Simulation summary

crystal & symmetry & case & method & remark & result \\
\hline
monoclinic WO3 & P2_1/c, #14 & F_O, site 4e at 0.02 0.24 0.74 & r2SCAN with HSE06 band edges & further charges may be stable & (+/0) level relative to the valence band maximum 2.90 eV; (+/0) level's depth below the conduction band minimum 0.00 eV \\
Zr2V2C3 & C2/m & (001) surface, ending in V over C & r²SCAN & - & electron work function 4.0 eV \\
SrSc2O4 & Pnma & (101) surface, ending in O over ScO, half a plane of O and SrO, from the bulk band edges & r²SCAN & - & ionisation energy 6.6 eV \\
(110) tetragonal FeCoGa surface & I4mm, #107 & FeCoGa termination above FeCoGa & r²SCAN & - & electron work function 4.7 eV \\